We ran CCSD(T) at the basis limit on the B(OH) insertion step at the H3Si–GeH3 bond and found that its insertion barrier height is 65.11 kJ/mol, its Δ_rE is -166.75 kJ/mol and its attacker singlet/triplet gap is 299.75 kJ/mol. We ran HSE06 (our DFT code, free layers: 2, layers: 4) on O on Fe(110) under +0.5% strain and found that its E_ads(O) at 1/4 ML is -3.81 eV and its change in surface work function upon adsorption of 1/4 ML is 0.44 eV. When oxygen on Ru(0001) at +2% strain, after 30 L of O2 at 400 K is calculated with the mean of r2SCAN and BEEF-vdW, the adsorption energy of the last-adsorbed oxygen atoms is -2.01 eV and the average adsorption energy per O atom is -2.48 eV. We ran r2SCAN (VASP, cutoff ev: 450, mesh ang: 32) on the B-doped Co Σ5(310) GB (interstitial site 1) and found that its mean segregation energy ΔE_seg per point defect is -2.23 eV and its grain boundary formation energy is -0.42 J/m^2.